First-principles data

Al₂BaIn₂ (103) surface [I4/mmm] | DFT-r2SCAN | workfunction 3.89 eV